Ba3Ge5 in Cmcm, r2SCAN structure, axes b < a < c | HSE06 | product ρλ of resistivity and mean free path (constant mean free path, along a): 39.5 ×10⁻¹⁶ Ω m² | product ρλ of resistivity and mean free path (constant mean free path, along b): 38.7 ×10⁻¹⁶ Ω m² | product ρλ of resistivity and mean free path (constant mean free path, along c): 32.5 ×10⁻¹⁶ Ω m² | product ρλ of resistivity and mean free path (constant mean free path, from the conductivity's mean over directions): 36.6 ×10⁻¹⁶ Ω m²